Calculated properties

[r²SCAN on HSE06 geometries] HfZrO4 in Pc, N on O's site next to Ta on Hf's site, polar orthorhombic phase, Hf and Zr in alternate (001) planes, charge -1, spin 1/2, on the O site with 2 Hf and 2 Zr at a mean 2.19 Å, about C1 symmetry, nucleus: Ta with 1 N at 2.03 Å and 6 O at 2.06 to 2.35 Å, part of the defect and with the most spin: net unpaired spin inside the atomic Voronoi polyhedron = 0.591 electrons